First-principles data

crystal	space group	case	method	remark	thermopower at 300 K for a doping level of 1e+18 cm⁻³ [μV K⁻¹]	thermopower at 300 K for a doping level of 1e+19 cm⁻³ [μV K⁻¹]	thermopower at 300 K for a doping level of 1e+20 cm⁻³ [μV K⁻¹]	thermopower at 300 K for a doping level of 1e+21 cm⁻³ [μV K⁻¹]
hexagonal Sn₃BaO₄	P6̄2c	free holes	HSE06 + SOC	-	562	365	176	46
Rb3VO(CO3)(O2)2	Cm	electrons	HSE06 + SOC	The electrons are so heavy that they may hop rather than move in bands, which the calculation assumes	-714	-516	-319	-129